First-principles data

r²SCAN+rVV10 run on SiO2(101) surface (α-cristobalite) bearing 4.9 OH/nm² as single silanols, reaction O-WCl4* + AlEt3 → O-WEtCl3* + AlEt2Cl (ligand swap with a co-reactant; following O-H* + WCl5 → O-WCl4* + HCl; the grafted W is bonded to one O and one OH of the surface), 1.63 nm² simulation cell finished: d(W–C) at the TS (bond formed) = 2.20 Å, d(Al–Cl) at the TS (bond formed) = 2.20 Å, transition-state interatomic distance of the C–Al bond broken in the reaction = 2.60 Å, transition-state interatomic distance of the W–Cl bond broken in the reaction = 2.62 Å, lower bound on the imaginary frequency of the transition state = 56 cm⁻¹